PBE0-D3(BJ) predicts that the gas-phase reaction TeCl(OH) → TeCl + OH has a Te-O internuclear distance to the outgoing ligand in the undissociated reactant of 1.942 angstrom, a total Wiberg-Mayer bond order to the leaving ligand of 0.86, a relaxed force constant of the bond that breaks of 348 N/m, a QTAIM charge of the leaving ligand in the reactant of -0.53 e and a ΔE_elec for dissociation into unrelaxed fragments of 294 kJ/mol.